Calculated properties

We ran harmonic transition-state theory on r²SCAN+rVV10//rev-vdW-DF2 on the reaction Co(iPr-amd)2* + H* → Co(iPr-amd)* + HiPr-amd* on Co/Si-terminated CoSi(100) precovered with 10.2 H per nm² (1.56 nm² cell, HiPr-amd: N,N'-diisopropylacetamidine, iPr-amd: N,N'-diisopropylacetamidinate) (remark: the same calculation in rev-vdW-DF2 missed its lab check on clean surfaces' barriers; the energy of spin polarization is rev-vdW-DF2's; close to its periodic image, so may depend on the cell's size; the barrier may be far too high, as the path may not begin at the reactant's lowest pose; the slab's lower magnetic state isn't used; may be too fast, as any rise to the separated fragments isn't counted) and found that its log10(kf/s⁻¹) at 200 °C, per site at unit coverages is -2.5, its log10(kf/s⁻¹) at 300 °C, per site at unit coverages is 0.4 and its log10(kf/s⁻¹) at 400 °C, per site at unit coverages is 2.4.
We ran transition-state theory on r²SCAN+rVV10 on an isolated Cu adatom at the A-type step (square microfacet) of Au(111) (remark: this method missed its lab check on barriers; only a scale, as the barrier is under 3 kT) and found that its rate constant k(250 °C) per path for terrace hops is 2.4e+11 s⁻¹ and its rate constant k(400 °C) per path for terrace hops is 3.9e+11 s⁻¹.
We ran transition-state theory on rev-vdW-DF2//r²SCAN+rVV10 on the reaction Mg-O-H* + Zr(NMe2)4 → Mg-O-Zr(NMe2)3* + HNMe2 (next cycle's ligand exchange; following O-H* + MgCp2 → O-Mg(C5H5)* + CpH and then O-Mg(C5H5)* + H2O → O-Mg(OH)* + CpH; the grafted Mg is bonded to two O and one OH of the surface) on (101) surface of α-cristobalite SiO2 with 4.9 Q³ silanols per nm² (periodic cell with a 1.63 nm² cross section) (remark: r2SCAN+rVV10 missed its lab check on barriers; a barrierless path may exist; a lower path may exist; the products lie above the transition state; the starting surface has a lower form) and found that its log10 of the rate constant (s⁻¹) for reaction from the adsorbed state at 100 °C is 9.4, its log10 of the rate constant (s⁻¹) for reaction from the adsorbed state at 200 °C is 10.0, its log10 of the rate constant (s⁻¹) for reaction from the adsorbed state at 300 °C is 10.5 and its log10 of the rate constant (s⁻¹) for reaction from the adsorbed state at 400 °C is 10.8.
We ran r2SCAN meta-GGA on a bismuth substitutional on selenium in Zn7MgSe8 in F-43m (ordered alloy, 16e Wyckoff site, 4-fold Zn coordination, average bond length 2.47 Å) and found that its net atomic charge of Bi from Bader analysis, defect charge state +1 is -0.12 e, its net atomic charge of Bi from Bader analysis, defect charge state 0 is -0.34 e and its net atomic charge of Bi from Bader analysis, defect charge state -1 is -0.53 e.
When the tungsten–vacancy pair moving on the tantalum sublattice in rocksalt TaC in Fm-3m (path: the lowest for long-range travel) is calculated with r2SCAN meta-GGA (remark: a rival form or path lies close; not checked against measurements), the volume of migration, defined as +∂Em/∂p is 8.3 Å³, the strain derivative of the migration barrier for biaxial strain in the (001) plane (tensile positive), minimum over orientations is -450 meV/%, the maximum ∂Em/∂ε_biax over orientations, (001) plane, tensile strain positive is -206 meV/%, the smallest signed change in migration barrier per unit tensile strain over all orientations, uniaxial stress along [100] is -191 meV/% and the highest change in migration barrier per unit tensile strain over all orientations, uniaxial stress along [100] is 16 meV/%.
We ran HSE06 hybrid DFT on an As atom on the Si dangling-bond site, back-bonded to two Si and one O, near the HfO2/Si(001) interface (at a depth of 0.6 Å in Si, measured from interface 2 between its lower (001) face and HfO2) (remark: one site in one model; shallow levels aren't counted) and found that its equilibrium charge state for any Fermi level position in the Si gap is 0.00 e.
When an O atom (bonded to 2 Ga; to 3 Ga without the defect; 2.53 Å from the defect) at an O vacancy (charge +2; the missing O was bonded to 3 Ga; nearest metals Ga at 2.4 Å, Ga at 2.5 Å, Ga at 2.7 Å, Ga at 3.1 Å and Ga at 3.7 Å) in amorphous Ga2O3 (a-Ga2O3) is calculated with r2SCAN meta-GGA (remark: such values missed their lab check; a learned potential made the glass; includes a lasting rearrangement of the glass), the C_Q(¹⁷O) is 4.90 MHz and the asymmetry parameter η of the electric field gradient tensor is 0.65.
We ran RPBE on W diffusion along the coincidence interface of Ru(0001) with bcc Ta(110) (coincidence lattice with 6:5 surface cells, θ = 19.5°, ε(Ta) = 0.2%, -1.8%) (remark: the same calculation in r2SCAN missed its lab check; an idealized interface; metastable, as the host can rebuild around the defect) and found that its excess energy of the W_Ru–V_Ru defect complex over the most favorable W state there is 1.72 eV.
We ran optB88-vdW//rev-vdW-DF2 on Al(CH3CH(CH2)CH3)(CH3) adsorbed on the aluminum-terminated (110) face of D0₂₃-type ZrAl3 (remark: the same calculation in rev-vdW-DF2 missed its lab check; some starts fell apart, so it may be short-lived) and found that its formation energy relative to Al(s), CH4(g) and H2(g) is 2.18 eV.
When an In atom (bonded to 5 O at 2.00 to 2.20 Å) in a-InGaZnO (In:Ga:Zn = 5:1:3) (undefected host, quenched structure no. 6) is calculated with r²SCAN with semicore states (remark: such values missed their lab check, which had only other elements; a learned potential made the glass), the nuclear quadrupole interaction constant C_Q(¹¹⁵In) is -198 MHz.
When a Zn atom (neighbours O at 1.95, 1.96 and 1.99 Å; nearest metal Zn at 2.86 Å; 1.96 Å from the defect) at an O vacancy with one H 2.1 Å away (charge 0; as H on metal; the missing O was bonded to 4 Zn; the metals nearest to the vacant site are Zn at 1.9 Å, Zn at 2.0 Å, Zn at 2.1 Å, Zn at 2.4 Å and Zn at 2.7 Å) in amorphous In-Zn-O with In:Zn = 1:5 is calculated with r2SCAN meta-GGA (remark: a learned potential made the glass; it may ionize in a larger cell; this form is never the stable one in HSE06), the atomic s spin population ρs in the PAW sphere is 0.035 electrons, the p contribution to the atom's net spin in its projector augmented-wave (PAW) sphere is 0.032 electrons and the local d spin magnetization in the PAW sphere is 0.006 electrons.
We ran HSE06 hybrid DFT on the magnesium-vacancy pair (Mg_Ga–V_P) in zincblende GaP in F-43m (charge -1, spin 1/2, about Cs symmetry, nucleus: P with 4 Ga at 2.36 to 2.41 Å, 2.41 Å from the atom with the most spin) (remark: the isotropic part lacks core polarization) and found that its isotropic ³¹P hyperfine coupling constant is 59.2 MHz and its ³¹P anisotropic hyperfine coupling constant b (A∥ = a + 2b) is 7.42 MHz.
When the reaction TaH(NH2)Cp2* → TaHCp2(NH)* + H* on N-terminated ε-TaN(10-11) is calculated with harmonic transition-state theory on RPBE//rev-vdW-DF2, the log10(k_rev/s⁻¹) at 300 °C, per site at unit coverages is -0.1.
When a substitutional silver dopant in diamond cubic Si (charge +1, spin 1, about Cs symmetry, nucleus: Ag with 4 Si at 2.47 to 2.54 Å, part of the defect, 2.49 Å from the atom with the most spin) is calculated with DD-PBE0 on HSE06 geometries (remark: the ground state is unsure), the local spin population from Voronoi analysis is 0.285 electrons.
When the aqueous equilibrium [Co(SO4)(H2O)5]⁺ ⇌ [Co(SO4)(OH)(H2O)4] + H⁺ (ligand, in any protonation state: sulfate) is calculated with ωB97M-V/C-PCM//B3LYP-D4 with no outer waters and a literature proton hydration energy (remark: the same calculation in ωB97M-V/SMD missed its lab check), the −log Ka at 25 °C is -7.1.
When antipolar Pbca-ZrO2 with 12.5% of the host cations replaced by scandium and 6.25% by tungsten (unstressed, disorder represented by a single Zr26Sc4W2O64 quasirandom cell) is calculated with HSE06 on r²SCAN+rVV10 geometries (remark: not checked against measurements), the ΔE_HOMO relative to the polar Pca2_1 phase, aligned at the anions is -0.11 eV and the ΔEC relative to the polar Pca21 phase (aligned at the anions) is -0.12 eV.